Calculations on TiNi2Cu intermetallic (space group Pmmn) with PBEsol+DMFT yield a highest long-lived on-site d-electron moment in the paramagnetic (PM) phase of 0.089 μ_B, a largest instantaneous d-shell moment m_inst of 1.631 μ_B and a m*/m_band of 1.243.
With r2SCAN+D3(BJ), we obtain for the (100) surface plane of Pd4Au3Al intermetallic (space group I4/mmm) (10.2 Å thick) (remark: doubtful: it includes the strain energy of another functional's geometry) a surface energy σ of 1.8 J/m^2.